First-principles data

[PBEsol] TiTaV2O6 [R3]: density of states within about 0.4 eV of the Fermi level = 0.479 states/eV per atom, spin polarisation near the Fermi level = 34.26 %, largest spin moment on one atom = 1.378 μB
[PBEsol] CoPtNi2(100) [I-4m2], slab thickness = 5.4 Å: net moment = 1.0 μB per atom
[PBEsol] Fe2Co(11-20) [P-6m2], slab thickness = 4.9 Å (remark: doubtful): net moment = 1.8 μB per atom
[HSE06] BaVAs2O8(100) [C2/m], slab thickness = 4.1 Å: electron affinity = 5.8 eV
[HSE06] Au2AgZn(110) [P4/mmm], slab thickness = 4.2 Å: density of states within about 0.2 eV of the Fermi level = 0.197 states/eV per atom
[LDA] CaPtH4(100) [Immm], slab thickness = 7.7 Å: electron affinity = 4.1 eV
[r2SCAN] magnesium monoxide (MgO), substitutional Nb on the Mg site, 3.7% Nb doping: net spin moment of the cell = 3 μB, largest spin moment on one atom = 1.682 μB
[r2SCAN] GeBi2Te4 [R-3m], Cd substituting for Bi, 1 in 8 (remark: doubtful: it includes the strain energy of another functional's geometry): substitution energy = 0.2 eV
[PET-OMat-S (machine-learned potential)] W2NiCuAl4 [Pmmm]: volume = 14 Å³ per atom
[HSE06] L12 VCo3: density of states within about 0.4 eV of the Fermi level = 0.352 states/eV per atom
[LDA] B2CS [I-42d] (remark: doubtful: it includes the strain energy of another functional's geometry): energy of formation = -0.3 eV per atom
[PBEsol+D3(BJ)] ordered Cd0.5Zn0.5Se0.5Te0.5 [P1], neutral vacant Te site (site 1 of 4), 32-site supercell: theoretical widest gap near the Fermi level = 0.912 eV, theoretical gap between filled and empty levels = 0.912 eV
[r2SCAN] La3Al2 [P4/mbm], substitutional Sr on the La site (6-fold site), 1-in-18 replacement: substitution energy = 0.5 eV
[PBEsol] Zn2PAt [I-42d]: elastic Debye temperature = 202.8 K
[r2SCAN] InAl3P2As2 [P3m1], S substituting for P (next to 1 Al and 3 In), 1 in 18: substitution energy = 0.3 eV
[r2SCAN+rVV10] ordered Hg0.5Zn0.5Te(100) [Pmn21], slab thickness = 6.6 Å: ionization potential = 5.3 eV
[r2SCAN] Ta3Ni [Pm-3n], neutral vacant Ta site, supercell of 32 atoms, under nickel-rich conditions: defect formation energy = 2.5 eV
[TM] SrAl2TiO6(100) [C2/c], slab thickness = 7.8 Å (remark: doubtful: it includes the strain energy of another functional's geometry): surface energy = 0.6 J/m²
[LDA] Ti3Cu2Al4 [C2/m], (110) surface, 11.2 Å film: density of states within about 0.2 eV of the Fermi level = 0.785 states/eV per atom
[r2SCAN] HfTi2Ga2 [P4/mbm], substitutional Hg on the Ga site, 6.25% Hg doping (remark: doubtful: the cells may differ in a second way, such as a distortion that only some of them made, so their differences needn't come from the stated change): lattice constant a = 7.268 Å, lattice constant c = 3.258 Å, mean distance from the doped site to its 11 nearest neighbours = 2.896 Å, change in volume per atom = 0.758 %
[PBEsol] YMn2Al2C [P4/mmm], neutral Mn-on-Al antisite, 24-atom host supercell, chemical potentials taken from the elemental phases: defect formation energy = 1.5 eV
[r2SCAN] AuCu(11-20) [R-3m], slab thickness = 12.7 Å: mean distance to the nearest neighbour = 2.626 Å, distance between the film's outermost nuclei = 11.28 Å, shortest distance between two atoms = 2.521 Å
[HISS] Zr5Ag [P4/mmm], (101) surface, 12.2 Å film: density of states within about 0.2 eV of the Fermi level = 0.786 states/eV per atom
[PBEsol] CsScMo2O8 [P-3m1], Ta substituting for Mo, 1 in 6 (remark: doubtful: the cell's symmetry or starting geometry may have kept it from a lower structure): theoretical widest gap near the Fermi level = 3.639 eV, theoretical gap between filled and empty levels = 0.000 eV